compound	system	functional	remark	E(+1/0) − EV, with EV of GaAs [eV]
interstitial H near the interface of HfO2 on GaAs(110)	6.2 Å into the GaAs from interface 2, the lower (110) face of GaAs against HfO2, bonded to 1 As + 1 Ga at charge +1, bonded to 1 Ga at charge -1	TASK	one site in one model; a metastable level in HSE06; its depth differs with its charge; the same calculation in HSE06 missed its lab check	1.23